First-principles data

crystal & system & theory & remark & result \\
\hline
gas-phase dissociative electron attachment e⁻ + In(allyl)Me2 → InMe2 + allyl⁻ & - & r2SCAN-D4//ωB97X-D3(BJ) & not checked against measurements & thermochemical reaction threshold ΔE(0 K) 1.46 eV \\
aqueous Si-N bond scission in Si(NHSiH3)2(NH2)-NH2 (a cluster representing silicon nitride) by HF in the presence of H3O⁺ & 3 additional explicit water molecules, 1 M preassociated etchant, alternative associative pathway, not the lowest path found & DLPNO-CCSD(T)/CBS//B3LYP-D4 plus ωB97M-V/SMD solvation & this method missed its lab check; ωB97M-V's Si-N barriers are far below those from measured etch rates & free energy of activation ΔG_act (25 °C, max. rise from reactants or any prior minimum) 43.0 kJ mol⁻¹ \\